Task: estimate the r2SCAN meta-GGA result for AuGe<sub>4</sub>Ni<sub>4</sub>PdRh<sub>2</sub> (space group I4mm, #107).
Answer: formation energy -0.34 eV per atom

Task: estimate the DFT (PBEsol) result for AlAs<sub>6</sub>In<sub>5</sub> (space group P3m1, #156).
Answer: formation energy -0.21 eV per atom

Q: What does PET-OMat-S (machine-learned potential) give for Sc2RuNi (space group Fm-3m)?
A: The formation energy is -0.55 eV per atom.

Q: What does DFT-LDA give for Rb₂MoF₄Br₂ (space group #139)?
A: The formation energy is -2.50 eV per atom.

Task: estimate the revTPSS result for stannite CdCu<sub>2</sub>GeS<sub>4</sub> (remark: doubtful: it includes the strain energy of another functional's geometry).
Answer: formation energy -0.32 eV per atom

Task: estimate the AM05 result for AlInMgSe<sub>4</sub> (space group I-4, #82) (remark: doubtful: it includes the strain energy of another functional's geometry).
Answer: formation energy -0.82 eV per atom

Q: What does vdW-DF2 give for MoPdZr<sub>2</sub> (space group P4/mmm, #123)?
A: The formation energy is -0.44 eV per atom.

Task: estimate the r2SCAN+SOC result for ScTa3Zr2 (space group P-62m).
Answer: formation energy 0.24 eV per atom

Q: What does SCAN give for AgV<sub>3</sub> (space group Cmmm, #65) (remark: doubtful: it includes the strain energy of another functional's geometry)?
A: The formation energy is 0.13 eV per atom.

Q: What does PET-OMat-S (machine-learned potential) give for Nb3VSn2 (space group Amm2)?
A: The formation energy is -0.10 eV per atom.

Task: estimate the WC result for Ag<sub>2</sub>AsO<sub>8</sub>PSr<sub>2</sub> (space group Amm2, #38).
Answer: formation energy -1.95 eV per atom

Q: What does RPA@r2SCAN give for CoPdSi (space group F-43m, #216)?
A: The formation energy is -0.27 eV per atom.